Calculated properties

Calculations on AuI2K [C2/m, monoclinic] (keeping the TlAuI2 lattice) with r2SCAN yield a theoretical minimum direct band gap of 3.288 eV. With r2SCAN+D3(BJ), we obtain for As3KMg4 [R-3m, rhombohedral] a theoretical minimum direct band gap of 1.409 eV. Calculations on Mg3BN3 [P4/mmm] (-1% biaxial strain in the (001) plane) with LDA yield a theoretical minimum direct band gap of 0.594 eV. Calculations on Ge2Si2Sn [Cm, monoclinic] (under 1 GPa pressure) with PBEsol yield a theoretical minimum direct band gap of 0.421 eV. Calculations on Br6In2NaY [R3, rhombohedral] ([0001], [11-20] shear strain component = +3.6%) with HSE06 yield a theoretical minimum direct band gap of 4.337 eV, a strain energy per atom of 0.841 meV/atom and a σ_shear of 0.206 GPa. With LDA, we obtain for O6ScSr2Ta [I4/m, tetragonal] a theoretical minimum direct band gap of 3.402 eV. With GW (G₀W₀@r2SCAN), we obtain for AlB2N3 [P3m1, trigonal] ((11-20) biaxial strain, ε = +1%) a theoretical minimum direct band gap of 6.020 eV. With r2SCAN0+SOC, we obtain for NaGaS2 [I-42d] (on the lattice of AgGaS2) a theoretical minimum direct band gap of 5.314 eV.